Simulation summary

With r2SCAN, we obtain for the sodium cobalt gallium selenide NaCo2GaSe4 in I-42m a ρ_calc of 4.58 g cm⁻³ and an energy of cohesion of 3.55 eV per atom.

With PBE, we obtain for the silver barium selenide Ag2Ba9Se8 in R-3m (nonmagnetic calculation) a ρ_calc of 5.05 g cm⁻³, an energy of cohesion of 4.05 eV per atom and a total density of states (TDOS) at EF of 0.09 per eV per atom.

With r²SCAN+U, we obtain for the actinium cobalt chromium oxide Ac2CoCrO6 in R-3 a ρ_calc of 9.15 g cm⁻³ and an energy above the convex hull of competing phases of 10 meV/atom.

Calculations on the cesium gadolinium iodide Cs3GdI6 in R-3m with PBE yield a ρ_calc of 2.94 g cm⁻³, an energy above the convex hull of competing phases of 32 meV/atom and an energy of cohesion of 2.90 eV per atom.

With r²SCAN+U, we obtain for MgO7P2V in C2 a ρ_calc of 3.44 g cm⁻³ and an energy above the convex hull of competing phases of 18 meV/atom.

Calculations on ClSV in Pmmn with r²SCAN+rVV10 yield a ρ_calc of 3.27 g cm⁻³ and an energy of cohesion of 4.50 eV per atom.

Calculations on the gadolinium cobalt silicide GdCo2Si2 in I4/mmm with PBE yield a ρ_calc of 7.39 g cm⁻³, an energy above the convex hull of competing phases of -79 meV/atom, an energy of cohesion of 5.38 eV per atom and a total density of states (TDOS) at EF of 0.55 per eV per atom.

With r2SCAN, we obtain for the Ta-Co-Ni compound TaCoNi in Imma (nonmagnetic calculation) a ρ_calc of 13.26 g cm⁻³, an energy of cohesion of 5.92 eV per atom and a total density of states (TDOS) at EF of 0.727 per eV per atom.

With r2SCAN, we obtain for the zirconium beryllium telluride Zr7Be2Te2 in C2/m (nonmagnetic calculation) a ρ_calc of 6.70 g cm⁻³, an energy of cohesion of 5.17 eV per atom and a total density of states (TDOS) at EF of 0.936 per eV per atom.

Calculations on the barium niobium oxide BaNb2O6 in P21/c with PBE yield a ρ_calc of 5.39 g cm⁻³, an energy above the convex hull of competing phases of -42 meV/atom and an energy of cohesion of 6.71 eV per atom. Experimentally, BaNb2O6 (phase not stated) has a density of 5.44 g/cm³.

With PBE, we obtain for AsBeCaH in P3m1 a ρ_calc of 3.54 g cm⁻³, an energy above the convex hull of competing phases of -127 meV/atom and an energy of cohesion of 3.44 eV per atom.

Calculations on BRe3Si2Ti3 in P-62m with r2SCAN yield a ρ_calc of 10.61 g cm⁻³, an energy above the convex hull of competing phases of 1 meV/atom, an energy of cohesion of 6.58 eV per atom and a total density of states (TDOS) at EF of 0.53 per eV per atom.